Computed values

Al5P2SbAs2 (space group C2) by r²SCAN -> average distance between As and its 4 nearest neighbours 2.464 Å, average distance between Sb and its 4 nearest neighbours 2.627 Å
CaPd2As3P (space group Imm2) by r²SCAN -> average distance between As and its 4 nearest neighbours 2.449 Å